Crystal & Case & Theory & Remark & Chemical shift of the O K absorption edge onset vs. the same atom with the defect absent [eV] & O K-edge XAS centroid shift vs. the same atom in the defect-free structure [eV] \\
\hline
amorphous multicomponent oxide with In, Ga and Zn cations in a mole ratio of 2:1:3 & O atom (of a hydroxyl; neighbours Zn at 2.03 Å (which has 4 O), In at 2.16 Å (5 O), In at 2.41 Å (6 O); H at 1.019 Å; 1.02 Å from the defect) at interstitial H (charge +1; as a hydroxyl; nearest metals Zn at 2.4 Å, Zn at 2.4 Å, In at 2.7 Å, In at 2.8 Å and In at 2.8 Å) & r2SCAN with half a core hole & such values missed their lab check; a learned potential made the glass & 1.63 & 1.77 \\
amorphous InGaZnO4 of low density (4.75 g/cm³) & O atom (neighbours Ga at 1.82 Å (which has 4 O), Ga at 1.83 Å (4 O); 3.11 Å from the defect) at an O vacancy (charge 0; the missing O was bonded to 2 In, 1 Ga and 1 Zn; nearest metals Ga at 2.0 Å, Zn at 2.5 Å, In at 2.6 Å, In at 2.9 Å and Zn at 3.3 Å) & r2SCAN with half a core hole & such values missed their lab check; a learned potential made the glass & -0.78 & -0.08 \\
amorphous In-Zn-O with In:Zn = 2:1 & O atom (neighbours Zn at 1.98 Å (which has 4 O), Zn at 2.00 Å (4 O), Zn at 2.16 Å (4 O), In at 2.20 Å (5 O); 1.61 Å from the defect) at an O vacancy (charge +2; the missing O was bonded to 1 In and 3 Zn; nearest metals Zn at 1.8 Å, Zn at 2.0 Å, In at 2.7 Å, Zn at 2.7 Å and In at 3.3 Å) & LAK with a full core hole on r2SCAN geometries & such values missed their lab check; a learned potential made the glass & 0.42 & -0.33 \\